Calculated properties

Q: What does r²SCAN give for MoNbW (space group C2/m) (remark: doubtful: the average over energy may be far from the value at the Fermi level itself, and can even change the other way)?
A: The electronic density of states near the Fermi level (within about 0.2 eV) is 0.467 states/eV per atom.

Task: estimate the r²SCAN result for KAgZn2F6 (space group P4/mmm).
Answer: V/N 13.0 Å³ per atom

Q: What does WC give for AgMgY₂ (space group Amm2) (remark: doubtful: it includes the strain energy of another functional's geometry)?
A: The E − E(P4/mmm) is 86.35 meV/atom.

Q: What does GGA-PBEsol give for InPt₂Zr (space group P4₂/mmc)?
A: The V/N is 18.0 Å³ per atom.

Q: What does GGA-PBEsol give for CoFe (space group Cmme) (+1.12% shear deformation between [010] and [100])?
A: The average nearest-neighbor distance is 2.404 Å, the d_min(Fe–first shell) is 2.404 Å and the first-shell Fe bond distance (max.) is 2.436 Å.

Q: What does HSE06 give for Li₂O₈Ti₃Zn (space group P2₁3) (+0.8% equibiaxial strain in (001))?
A: The theoretical E_g is 4.93 eV.

Q: What does r2SCAN0 give for wurtz-stannite Cu₂S₄SiZn (+4.5% axial strain in the [010] direction)?
A: The theoretical E_g is 3.72 eV.
In experiments on unstrained Cu2S4SiZn (orthorhombic wurtz-stannite, Pmn21), the optical gap is 3.25 eV (optical band edge).

Q: What does vdW-DF2 give for Ag₂GeSiSr (space group I4mm)?
A: The V/N is 23.8 Å³ per atom.